Q: What does optB88-vdW//r²SCAN+rVV10 give for the reaction C5H13O3Si* + H* → C5H14O3Si at a full inhibitor layer of trimethoxy(propyl)silane (bound by Si(nPr)(OMe)3 + H* → SiC5H13O2* + CH4O; 1.6 per nm²) on amorphous Ta2O5 with 4.7 OH per nm² (1.27 nm² cell) (remark: r2SCAN+rVV10 missed its lab check on layers' densities and losses; one patch of a glass that a learned potential made; other bonds change too; the slab has a lower form)?
A: The reaction energy (to the adsorbed products) is 0.55 eV, the reaction energy (to the separated products) is 2.57 eV and the desorption energy of the gaseous product is 2.02 eV.

Task: estimate the ωB97M-V/C-PCM//B3LYP-D4 result for the aqueous cleavage of the Si-N bond of Si(CH3)(OH)2-NHSiH3 (a cluster model of SiCN) by water (helped by H3PO4) (3 further explicit waters, etchant at 1 mol/L, associative path) (remark: this method missed its lab check).
Answer: Gibbs energy of the reactant complex relative to the separated reactants (25 °C) 17.3 kJ/mol, Gibbs energy of the first transition state relative to the separated reactants (Si-O forms, 25 °C) 48.7 kJ/mol, Gibbs energy of the intermediate relative to the separated reactants (adduct, 25 °C) 40.1 kJ/mol, Gibbs energy of the second transition state relative to the separated reactants (Si-N breaks and H transfer, 25 °C) 32.8 kJ/mol and Gibbs energy of the product complex relative to the separated reactants (25 °C) -13.1 kJ/mol

Q: What does DLPNO-CCSD(T)/CBS//B3LYP-D4 plus ωB97M-V/SMD solvation give for the aqueous cleavage of the Si-O bond of Si(OH)2(O⁻)-OSiH3 (a cluster model of SiO2 in an alkali) by HF (3 further explicit waters, etchant at 1 mol/L, associative path) (remark: this method missed its lab check; the change with temperature is unreliable)?
A: The log10 of the Eyring rate per bond in s⁻¹ (80 °C, 1 mol/L of etchant) is 6.5.

Task: estimate the r²SCAN-D4//ωB97X-D3(BJ) result for the GeHBr<sub>2</sub> + H channel of gas-phase GeH<sub>2</sub>Br<sub>2</sub> dissociation (remark: not checked against measurements).
Answer: bond dissociation energy at 0 K 3.17 eV

Task: estimate the scalar-relativistic MP2 result for the Ti + W system (two neutral atoms in free space) (lowest-energy electronic solution found, vs. two non-interacting atoms) (remark: not checked against measurements; lacks spin-orbit coupling, which matters here; less sure, as one determinant describes the pair poorly; far from CCSD(T), as second order isn't enough).
Answer: interaction energy (1.6 Å apart) -2.829 eV

Q: What does ωB97M-V//ωB97X-D3(BJ) give for the reaction RuH(PF<sub>3</sub>)<sub>4</sub>(g) + e⁻ → RuH(PF<sub>3</sub>)<sub>3</sub>(g) + PF<sub>3</sub>⁺(g) + 2e⁻ (remark: not checked against measurements)?
A: The thermochemical threshold energy at 0 K is 13.14 eV.

Q: What does HSE06-D3(BJ) on r²SCAN+rVV10 geometries give for a bilayer of α-In2Se3 (fourfold side down) on α-In2Se3 (fourfold side up) in AcBbA AbBcA stacking (4 GPa pressure applied perpendicular to the layers, first letter is the lowest site, anion sites in capitals) (remark: not checked against measurements; a layer's own planes slip at some shifts, so it may keep its form only by symmetry; sensitive to the layer spacing, which this method didn't relax)?
A: The energy (enthalpy) relative to AcBbA BcCaB stacking is 412.87 meV per unit cell.

Task: estimate the RPBE//rev-vdW-DF2 result for CH<sub>2</sub>NH<sub>2</sub>* → CHNH<sub>2</sub>* + H* on the Si-terminated Mo<sub>3</sub>Si(110) surface (remark: not checked against measurements).
Answer: reaction energy (each species adsorbed separately) 0.66 eV